First-principles data

When the O adatom on Ir(211) at an initial EtCp coverage of 1.6 nm⁻² (1.82 nm² surface supercell) is calculated with RPBE//rev-vdW-DF2 (remark: the same calculation in rev-vdW-DF2 missed its lab check on clean surfaces; the clean surface's cell may differ in width), the change in E_ads with respect to the pristine surface (positive = less strongly bound) is -0.16 eV.
We ran r²SCAN+rVV10//rev-vdW-DF2 on SiH3N(CH3)2 adsorbed on Ru/Si-terminated CsCl-type RuSi(110) precovered with 6.2 CO per nm² (0.97 nm² surface supercell) (remark: the same calculation in rev-vdW-DF2 missed its lab check on clean surfaces; the surface itself rearranges; an adsorbed state may be short-lived; it may split as it lands) and found that its change in E_ads with respect to the pristine surface (positive = less strongly bound) is 0.61 eV.